First-principles data

## Cu2CdTiS4 [I-42m]
PBEsol results
calculated minimum direct band gap: 0.814 eV

## 2H-YCuO2 [P63/mmc], +1% biaxial strain in the (0001) plane
DD-PBE0 results
calculated minimum direct band gap: 4.457 eV